Calculated properties

harmonic transition-state theory on r²SCAN+rVV10//rev-vdW-DF2 run on CH2NH2* → CHNH2* + H* on Ru(10-15) (remark: the same calculation in rev-vdW-DF2 missed its lab check on barriers) finished: lg(k_fwd/s⁻¹) at 200 °C = 7.4, lg(k_fwd/s⁻¹) at 300 °C = 8.3, lg(k_fwd/s⁻¹) at 400 °C = 9.0, lg(k_rev/s⁻¹) at 300 °C, site-normalised, unit coverages = 6.8
r²SCAN+rVV10 run on Ru(0001) under a methylated silica monolayer that faces it with 4 hydroxyl groups per Si8O12 cell, a model of a low-k dielectric (remark: not checked against measurements; an idealized interface) finished: adhesion work = 0.39 J m-2